Simulation summary

monoclinic ZnY4PSe2 (space group P2/m)
functional: DFT (r2SCAN)
formation energy: -1.6 eV per atom